DFT results

Compound, Symmetry, Case, Theory, Result
tetragonal CuPtScZn, I-4m2, fixed ScPtPdZn cell, DFT-r2SCAN, mean distance to the closest neighbouring atom 2.761 Å; average of the 12 shortest interatomic distances from the Cu site 2.813 Å
Sr2P2O7, C2/m, +1.12% shear strain between [001] and [010], DFT-r2SCAN, mean distance to the closest neighbouring atom 1.701 Å; shortest P nearest-neighbour distance 1.517 Å; maximum first-shell bond length around phosphorus 1.607 Å
trigonal HfSSe7Sn3, P3m1, "+2.4% equibiaxial strain in (0001), other strain components zero", r²SCAN+D3(BJ), mean distance to the closest neighbouring atom 2.705 Å; shortest Hf nearest-neighbour distance 2.697 Å; maximum first-shell bond length around hafnium 2.698 Å
C2H3CuClN, P21/m, on the lattice of C2H3AuClN, r²SCAN+D3(BJ), mean distance to the closest neighbouring atom 1.323 Å; average distance from the Cu site to the atoms in its nearest-neighbour shell 1.797 Å